Task: estimate the r2SCAN result for the Ca-Pd-Hg compound Ca2Pd2Hg (space group Immm).
Answer: density of states at the Fermi level 0.41 per eV per atom

Task: estimate the HSE06 result for the rubidium nickel oxide Rb3NiO3 (space group Cmcm).
Answer: calculated smallest direct gap 2.84 eV

Q: What does r2SCAN+rVV10 give for C8H4N8Tl2 (space group C2/c)?
A: The formation energy is 0.13 eV atom⁻¹.

Q: What does r2SCAN give for MnPd4Pt2 (space group P1)?
A: The formation energy is -0.22 eV atom⁻¹.

Task: estimate the r2SCAN result for RbBa2IrO4 (space group I4/mmm).
Answer: DOS effective mass md* of the conduction band 9.1 m_e, effective DOS Nc (T = 300 K) 6.8e+20 cm⁻³, CB1–CB2 separation within the CBM spin channel 0.04 eV, hole effective mass mh* 5.7 m_e, m*_DOS,h 4.3 m_e and effective density of states for holes at T = 300 K 2.3e+20 cm⁻³

Task: estimate the r2SCAN result for the Zr-Cu-Au compound ZrCuAu2 (space group Pmmn) (remark: metallic, and in good metals electrons carry most of the heat).
Answer: B/G 3.67, speed of longitudinal sound waves 3.96 km s⁻¹, speed of sound (transverse waves) 1.77 km s⁻¹, mean acoustic wave velocity 2.00 km s⁻¹, Debye temperature (ΘD) 231 K and minimum lattice thermal conductivity 0.63 W m⁻¹ K⁻¹

Task: estimate the r2SCAN result for Sr2La2CuTi3O12 (space group P4/mmm).
Answer: bulk modulus of elasticity 130 GPa

Task: estimate the HSE06 result for TaMnRuSi (space group F-43m).
Answer: calculated smallest direct gap 1.17 eV, bandgap calculated with spin–orbit coupling (SOC) 0.55 eV and calculated SOC-corrected minimum direct gap 1.12 eV